DFT results

HfZrZn17 (R3m, no. 160); DFT (r2SCAN); unscreened plasma energy of free electrons 3.93 eV; least unscreened plasma energy over polarisations 3.71 eV; lowest plasmon 13.26 eV; sunlight absorbed by an opaque piece 41 %; daylight through a 10 nm film 15 %; width of hyperbolic range 0.00 eV